When PdCo<sub>2</sub>(001) (space group Immm) (t<sub>film</sub> = 4.0 Å) is calculated with PBEsol, the average DOS within approximately ±0.2 eV of the Fermi level is 1.662 states/eV per atom, the spin polarization around the Fermi energy is -82.78 % and the largest atomic spin magnetic moment is 1.930 μB.
When corundum vanadium sesquioxide is calculated with PBE, the magnetic moment per atom is 0.5 μB/atom.
We ran LDA on a (110) film of CoNiAl2 (about 10 Å thick) and found that its magnetic moment per atom is 0.0 μB/atom.
When GeSiN2O (space group P21) is calculated with GW (G₀W₀@PBE), the theoretical band gap is 5.7 eV.
We ran rev-vdW-DF2 on Ta substituting for Nb in NbMoSe4 (space group P-6m2) (1 in 4) (remark: doubtful) and found that its c-axis lattice parameter is 12.90 Å.
When a N substitutional on O (next to 2 Al and 2 Y) in YAlO<sub>3</sub> (yttrium orthoaluminate) (space group R32) (16.7% N-doped) is calculated with r2SCAN, the net spin magnetization integrated over the cell is 1 μB.
When FeLa<sub>3</sub>O<sub>6</sub> (space group R3) is calculated with PBE+U, the largest atomic spin magnetic moment is 4.168 μB.
We ran revPBE on a Cu substitutional on Ni in RbNiCl<sub>3</sub> (rubidium nickel chloride) (space group P6<sub>3</sub>/mmc) (1 out of 6) and found that its net spin magnetization integrated over the cell is 9 μB and its largest atomic spin magnetic moment is 1.433 μB.
We ran SCAN on neutral Pb on the Te site (site 2 of 3) in PbGe<sub>3</sub>Te<sub>4</sub> (space group Cm) (24-atom supercell, elemental reference states) (remark: doubtful: it includes the strain energy of another functional's geometry) and found that its energy of formation is 1.4 eV.
When Fe<sub>4</sub>Cr(100) (space group C2/m) (t<sub>film</sub> = 11.4 Å) is calculated with PBE (remark: doubtful), the magnetic moment per atom is 1.7 μB/atom.
When Sb<sub>2</sub>STe<sub>2</sub> (space group C2/m) is calculated with PBE+D3(BJ) (remark: doubtful: it relaxed to a cell whose proportions differ from the given one's by over 8%), the average DOS within approximately ±0.4 eV of the Fermi level is 0.113 states/eV per atom.
When a Se substitutional on Te in InTe (indium monotelluride) (space group I4/mcm) (1 out of 16) is calculated with PBEsol, the unit-cell parameter a is 8.253 Å, the c-axis lattice parameter is 7.006 Å, the average of the 2 shortest interatomic distances from the doping site is 2.636 Å and the per-atom volume change ΔV/V<sub>0</sub> is -0.847 %.